First-principles data

Cu2MgSnTe4 in #121 by HSE06 → computed minimum direct energy gap 0.93 eV
ScMnRh2 in #123 by r2SCAN → maximum atomic magnetic moment μ_max 3.97 μ_B, spontaneous magnetization 0.86 T, magnitude of the spin polarisation of the Fermi-level density of states 17 %, ferromagnetic stabilization energy relative to the lowest competing magnetic order 46 meV per magnetic atom
Mg3RhIn (021) surface in #63 by r2SCAN → surface energy σ 1.02 J m-2
BiOS in #139 by r²SCAN+rVV10 → theoretical density 7.63 g/cc, energy relative to competing phases 80 meV atom⁻¹, energy of cohesion 3.72 eV per atom
Ta4AlC2 in #63 by r2SCAN → theoretical density 13.33 g/cc, energy relative to competing phases 113 meV atom⁻¹, energy of cohesion 7.76 eV per atom, total DOS at the Fermi energy 0.35 per eV per atom
YPd in Cmcm by r2SCAN → theoretical density 7.27 g/cc, energy relative to competing phases -62 meV atom⁻¹, energy of cohesion 5.03 eV per atom, total DOS at the Fermi energy 0.65 per eV per atom
Ta2Nb2Pd in #69 by r2SCAN → theoretical density 12.53 g/cc, energy relative to competing phases 40 meV atom⁻¹, energy of cohesion 6.67 eV per atom, total DOS at the Fermi energy 1.06 per eV per atom
Sm8RhPd7Sb16 in #119 by PBEsol → ΔEf -0.86 eV per atom
Cd15MnSi16N32 in #1 by r2SCAN → theoretical density 5.81 g/cc, energy relative to competing phases 21 meV atom⁻¹, energy of cohesion 4.61 eV per atom
SrMg4Ag in #63 by r2SCAN → theoretical density 3.09 g/cc, energy relative to competing phases 53 meV atom⁻¹, energy of cohesion 2.01 eV per atom, total DOS at the Fermi energy 0.61 per eV per atom
SrPdIn4 in Cmcm by r²SCAN+rVV10 → degree of elongation of the equilibrium particle shape 1, equilibrium crystal shape (ECS) flatness 1.02, percentage area of the main crystallographic form in the equilibrium habit 33 %, average surface energy γ_avg of the Wulff particle 0.939 J m-2, formation energy of a 5 nm nanoparticle -0.381 eV per atom, ECS sphericity 0.96
Bi3Se2S2 in #12 by r²SCAN+rVV10 → elastic shear modulus 8 GPa, Young's modulus 22 GPa